Calculated properties

a free-standing (001) film of 6 cation layers cut from polar orthorhombic (Pca21) ZrO2, polar axis c, at -3% biaxial strain, with 1 × (OH⁻ added on the positive face and H⁺ added on the negative face) per 25 Å² cell by one-shot HSE06 on r2SCAN+rVV10 orbitals and geometries (remark: not checked against measurements; sensitive to the arrangement of H; the k-mesh can miss a band edge) -> IE (positive polar face) 6.74 eV, ionisation potential at the negatively polarised face 7.48 eV, electron affinity of the positive polar surface 2.45 eV, χ (P⁻ surface) 3.19 eV, theoretical energy gap (counting any surface states) 4.30 eV
a free-standing (011) film of 8 cation layers cut from polar orthorhombic (Pca21) HfO2, polar axis c, at -1.5% biaxial strain, with 1 × (OH⁻ added on the positive face and H⁺ added on the negative face) per 36 Å² cell by r2SCAN+rVV10 (remark: the same calculation in HSE06 missed its lab check; sensitive to the arrangement of H; the k-mesh can miss a band edge) -> ionisation potential from the bulk valence band maximum at the positively polarised face 7.33 eV, IE from the bulk valence band edge (P⁻ face) 6.37 eV
freestanding (210)-oriented film of rocksalt MgO (Fm-3m, 16 cation layers thick), bare by one-shot HSE06 on r2SCAN+rVV10 orbitals and geometries (remark: this method missed its lab check; the k-mesh can miss a band edge) -> IE from the bulk valence band edge (two-face mean) 6.39 eV
a free-standing (110) film of 8 cation layers cut from polar orthorhombic (Pca21) Hf0.5Zr0.5O2, polar axis c, Hf and Zr in alternate planes, with 1 HF taken up on each face per 37 Å² cell by HSE06 on r2SCAN+rVV10 geometries (remark: this method missed its lab check; sensitive to the arrangement of H; the k-mesh can miss a band edge) -> IE from the bulk valence band edge (two-face mean) 8.37 eV
unsupported (-111) nanosheet comprising 6 cationic layers of m-ZrO₂ (P21/c), bare, doped with 1 Al for Zr and 1 interstitial H per 44 Å² cell, dopants in the second cation layer by one-shot HSE06 on r2SCAN+rVV10 orbitals and geometries (remark: not checked against measurements; the k-mesh can miss a band edge) -> vacuum level on the side nearer the dopants minus the valence band edge energy 7.63 eV, ionisation potential of the surface furthest from the dopants 7.47 eV, E_EA at the dopant-side face 2.64 eV, electron affinity (EA) at the face farther from the dopants 2.48 eV, theoretical energy gap (counting any surface states) 4.99 eV
unsupported w-GaN(10-10) film (P6_3mc, 6 cation layers), 2×1 cell, with 2 H2O taken up on each face per 33 Å² cell by r2SCAN+rVV10 (remark: not checked against measurements; sensitive to the arrangement of H; the k-mesh can miss a band edge) -> IP (average of both sides) 6.49 eV, EA (average of both surfaces) 3.87 eV, theoretical energy gap (counting any surface states) 2.63 eV
unsupported w-AlN(11-20) film (P6_3mc, 10 cation layers), with 1 NH3 taken up on each face per 27 Å² cell by r2SCAN+rVV10 (remark: not checked against measurements; sensitive to the arrangement of H; the k-mesh can miss a band edge) -> IP (average of both sides) 5.40 eV, EA (average of both surfaces) 2.05 eV, theoretical energy gap (counting any surface states) 3.36 eV
freestanding (110)-oriented film of TiO₂ in the α-PbO₂ structure (Pbcn, 5 cation layers thick), indexed on a 4.5 × 5.5 × 4.9 Å cell, bare by one-shot HSE06 on r2SCAN+rVV10 orbitals and geometries (remark: not checked against measurements; the k-mesh can miss a band edge) -> IP (average of both sides) 8.20 eV
free-standing (01-11) film of 6 cation layers cut from hexagonal (P-3m1) La2O3, indexed on a 3.9 × 3.9 × 6.1 Å cell, 2×1 cell, with 1 × (O replaced by 2 F) on each face per 55 Å² cell by r2SCAN+rVV10 (remark: not checked against measurements; the k-mesh can miss a band edge) -> IP (average of both sides) 5.89 eV, EA (average of both surfaces) 1.63 eV, theoretical energy gap (counting any surface states) 4.26 eV
free-standing α-Al₂O₃(0001) slab (corundum, R-3c) with 8 cation layers, indexed on a 4.8 × 4.8 × 13.0 Å cell, bare by one-shot HSE06 on r2SCAN+rVV10 orbitals and geometries (remark: not checked against measurements; the k-mesh can miss a band edge) -> IP (average of both sides) 7.49 eV, EA (average of both surfaces) 1.19 eV, theoretical energy gap (counting any surface states) 6.30 eV
free-standing (100) nanosheet of β-Ga₂O₃ (C2/m) containing 6 layers of cations, indexed on a 12.2 × 3.0 × 5.8 Å cell, 2×1 cell, with 4 HF taken up on each face per 35 Å² cell by one-shot HSE06 on r2SCAN+rVV10 orbitals and geometries (remark: not checked against measurements; some molecules are loosely bound and turn easily; sensitive to the arrangement of H; the k-mesh can miss a band edge) -> IP (average of both sides) 9.18 eV, EA (average of both surfaces) 4.87 eV, theoretical energy gap (counting any surface states) 4.31 eV